First-principles data

Within r2SCANh, AgPtO₂ [P2/m] is found to have an E_form of -0.46 eV atom⁻¹.